First-principles data

DFT-HSE06 gives Sc12In3Sn (P4/mmm) (remark: doubtful: the average over energy may be far from the value at the Fermi level itself, and can even change the other way) a N(E) within ~0.4 eV of EF of 1.268 states/eV per atom.

DFT-PBEsol gives Si at the In position (site 1 of 2) in indium gallium aluminum antimonide (In4GaAl3Sb8) (R3m, No. 160) (1/8 substitution) a computed energy of the lowest unoccupied state relative to the highest occupied state of 0.000 eV.

rigid-ion Morse (force field) gives the thortveitite-type scandium pyrogermanate (110) surface (10.3 Å thick layer) a γ_surf of 1.06 J/m^2.

DFT-r2SCAN gives Cu4Sc2YLaO8 (C2/m, No. 12) a mixing energy relative to YScCu2O4 and LaScCu2O4 in the P-3m1 structure of 0.624 meV/atom.

DFT-PBEsol predicts that Ta at the vanadium position in intermetallic Zr2VFe3 (P6_3/mmc, No. 194) (1/6 substitution) has an a-axis length of 5.034 angstrom, a c-axis lattice parameter of 7.782 angstrom, an average nearest-neighbor distance at the 6-coordinate dopant site of 2.517 angstrom and an atomic volume change ΔΩ/Ω0 of 1.128 %.

DFT-HSE06 gives the AlTi4C2S (11-20) surface (P-6m2, No. 187) (4.7 Å thick layer) a work function φ of 3.90 eV.

TM gives BiSc2SbO8 (Cmmm, No. 65) a hole effective mass (harmonic mean over directions) of 1.672 mₑ.

DFT-PBEsol predicts that HfTi5V2N4 (Pm) has an E_f of -1.33 eV/atom.

DFT-r2SCAN predicts that La substituting for Ti (site 3 of 3) in Ba2Ti6O13 (C2/m) (1 in 12) has an a-axis length of 15.63 angstrom, a length of lattice vector b of 3.958 angstrom, a c-axis lattice parameter of 9.022 angstrom, an average nearest-neighbor distance at the 6-coordinate dopant site of 2.415 angstrom and an atomic volume change ΔΩ/Ω0 of 3.599 %.

DFT-r2SCAN predicts that the intermetallic PdAg (11-20) surface (P-6m2, No. 187) (5.6 Å thick layer) has a nearest-neighbor distance averaged over all atoms of 2.734 angstrom, a slab thickness between the outermost nuclei of 4.216 angstrom and a smallest interatomic separation of 2.692 angstrom.

SevenNet-l3i5 (machine-learned potential) predicts that Ga2Ag2S3O (C2, No. 5) has an E_f of -0.65 eV/atom.

r2SCAN+D3(BJ) predicts that Bi at the Se position (6-fold site) in tetraarsenic triselenide (R-3m, No. 166) (1/21 substitution) has an a-axis length of 3.754 angstrom, a c-axis lattice parameter of 40.43 angstrom, an average nearest-neighbor distance at the 6-coordinate dopant site of 2.856 angstrom and an atomic volume change ΔΩ/Ω0 of 2.615 %.

DFT (LDA) gives a neutral Ga vacancy (site 6 of 6) in Ga6NP5 (P3m1, No. 156) (48-atom supercell, elemental reference states) (remark: doubtful: it includes the strain energy of another functional's geometry) a ΔEf of 3.93 eV.

DFT-r2SCAN predicts that neutral interstitial Fe in FeRaTeO6 (P312, No. 149) (27-atom supercell, elemental reference states) has a ΔEf of 0.86 eV.

GFN1-xTB (tight binding) predicts that an atomically thin sheet of platinum diselenide has a computed largest eigenvalue gap in the neighborhood of the Fermi level of 1.008 eV and a computed energy of the lowest unoccupied state relative to the highest occupied state of 1.008 eV.

DFT-PBEsol predicts that the (10-10) surface of Mg3Y3Rh2Zn (P-62m) (6.4 Å film) (remark: doubtful) has a N(E) within ~0.2 eV of EF of 0.732 states/eV per atom.